Calculated properties

Task: estimate the DFT-HSE06 result for Al1 As1 Hf2 Ni2 in No. 122.
Answer: volume 17 Å³ per atom

Task: estimate the PBEsol+D3(BJ) result for Ga1 O2 S1 Sb1 in No. 99.
Answer: volume 15 Å³ per atom

Task: estimate the DFT (LDA) result for TiSnPtSe6 in P3m1.
Answer: volume 22 Å³ per atom

Task: estimate the DFT-PBEsol result for Cs1 Nb1 O4 Rb2 in No. 82.
Answer: volume 25 Å³ per atom

Q: What does r2SCAN+SOC give for Ag2 Ga1 Pd4 Zn1 in No. 123?
A: The volume is 15 Å³ per atom.

Q: What does PET-OMat-S (machine-learned potential) give for Br6 Cs1 Ru1 Tl1 in No. 129?
A: The volume is 34 Å³ per atom.

Task: estimate the r2SCAN+SOC result for Cu1 Pt1 Sr2 in No. 194 (-3% biaxial strain in the (0001) plane).
Answer: volume 31 Å³ per atom

Task: estimate the r2SCAN+D3(BJ) result for ordered In0.75Ga0.25S in No. 8 (-1% biaxial strain in the (100) plane).
Answer: volume 25 Å³ per atom